DFT results

[PBEsol] Fe2Pb2OS2F2 in #139, same cell size and shape as Ba2Fe2OS2F2: density of states within about 0.2 eV of the Fermi level = 0.410 states/eV per atom, spin polarisation near the Fermi level = -56.17 %, largest spin moment on one atom = 3.260 μB
[HSE06] TiNbGaC in P-3m1: density of states within about 0.2 eV of the Fermi level = 0.262 states/eV per atom